[r²SCAN] Ag3CaLa [Cmcm]: Fermi-level density of states = 0.66 per eV per atom
[r²SCAN] CaIn6Pt3 [P2_1/m]: Fermi-level density of states = 0.37 per eV per atom
[r²SCAN] AcK2O5Rh [Immm]: Fermi-level density of states = 0.14 per eV per atom
[r²SCAN] NiSbTi2 [P2_1/m]: Fermi-level density of states = 0.84 per eV per atom
[r²SCAN] PtSn3Y [Cmmm]: Fermi-level density of states = 0.26 per eV per atom
[r²SCAN] Zn8Ga [I4/mmm]: Fermi-level density of states = 0.27 per eV per atom
[r²SCAN] In3RuY10 [P6_3/mmc]: Fermi-level density of states = 0.77 per eV per atom
[r²SCAN] Ga5Ru6Ti [Cmmm]: Fermi-level density of states = 0.78 per eV per atom
[r²SCAN] Pd6VZn5 [Cmmm]: Fermi-level density of states = 0.31 per eV per atom
[r2SCAN+rVV10] BiGe2La6Se3 [C2/m]: Fermi-level density of states = 0.23 per eV per atom
[r²SCAN] MoTa2W [P4/mmm]: Fermi-level density of states = 0.69 per eV per atom
[r²SCAN] Ti3Au4In [P4/mmm]: Fermi-level density of states = 0.64 per eV per atom
[r²SCAN] Co3Gd2Zn14 [R-3m]: Fermi-level density of states = 0.39 per eV per atom
[r²SCAN] Al3PdY [P2_1/m]: Fermi-level density of states = 0.37 per eV per atom
[r2SCAN+rVV10] SnGe4Te5 [Immm]: Fermi-level density of states = 0.007 per eV per atom
[r²SCAN] Ga6HfY [P4/mmm]: Fermi-level density of states = 0.26 per eV per atom